First-principles data

## EI fragmentation pathway BF + e⁻ → B⁺ + F + 2e⁻ (gas phase)
r2SCAN-D4//ωB97X-D3(BJ) results
remark: not checked against measurements
thermochemical threshold Eth(0 K): 16.49 eV

## gas-phase ion-pair formation e⁻ + GaMe(nPr) → GaMe⁺ + nPr⁻ + e⁻
r2SCAN-D4//ωB97X-D3(BJ) results
remark: not checked against measurements
thermochemical threshold Eth(0 K): 9.16 eV

## the gas-phase dissociative electron attachment e⁻ + AlMeI2 → AlMeI + I⁻
ωB97M-V//ωB97X-D3(BJ) results
remark: not checked against measurements
thermochemical threshold Eth(0 K): 0.61 eV

## the gas-phase dissociative electron attachment e⁻ + VOCl → VCl⁻ + O
ωB97M-V//ωB97X-D3(BJ) results
remark: not checked against measurements; unsure, as CCSD(T) disagrees
thermochemical threshold Eth(0 K): 5.14 eV

## gas-phase dissociative electron attachment e⁻ + SiMe2(OSiMe3) → SiMe(OSiMe3) + CH3⁻
PBE0-D3(BJ)//ωB97X-D3(BJ) results
remark: not checked against measurements
thermochemical threshold Eth(0 K): 2.52 eV

## gas-phase electron-impact dissociative ionization PtI4 + e⁻ → PtI3⁺ (rearranged) + I + 2e⁻
CCSD(T)//ωB97X-D3(BJ) results
remark: not checked against measurements; a ground state's spin is unsure
thermochemical threshold Eth(0 K): 9.69 eV

## the gas-phase dissociative ionization e⁻ + Hdmap → CH3CH(CH2)OH + NMe2⁺ + 2 e⁻, parent molecule: 1-dimethylamino-2-propanol
r2SCAN-D4//ωB97X-D3(BJ) results
remark: a ground state's spin is unsure; the ion is taken intact, though it has a lower isomer
thermochemical threshold Eth(0 K): 11.64 eV

## gas-phase ion-pair formation e⁻ + TiCl3(OEt) → TiCl2(OEt)⁺ + Cl⁻ + e⁻
PBE0-D3(BJ)//ωB97X-D3(BJ) results
remark: not checked against measurements
thermochemical threshold Eth(0 K): 8.48 eV

## the gas-phase dissociative ionization e⁻ + ZrF(OH) → ZrF + OH⁺ + 2 e⁻
B2GP-PLYP-D3(BJ)//ωB97X-D3(BJ) results
remark: not checked against measurements; a ground state's spin is unsure; spin-contaminated
thermochemical threshold Eth(0 K): 18.47 eV

## the gas-phase dissociative ionization e⁻ + InH2Br → InH2 + Br⁺ + 2 e⁻
CCSD(T)//ωB97X-D3(BJ) results
remark: not checked against measurements
thermochemical threshold Eth(0 K): 15.34 eV

## gas-phase dissociative ionization e⁻ + SnCl4(NMe3) → SnCl4⁺ + NMe3 + 2 e⁻
PBE0-D3(BJ)//ωB97X-D3(BJ) results
remark: not checked against measurements
thermochemical threshold Eth(0 K): 11.85 eV

## dissociative electron attachment to gas-phase CF3CHFCHF2 forming CF3⁻ and CHF2CHF, parent molecule: 1,1,1,2,3,3-hexafluoropropane
ωB97M-V//ωB97X-D3(BJ) results
remark: not checked against measurements
thermochemical threshold Eth(0 K): 2.23 eV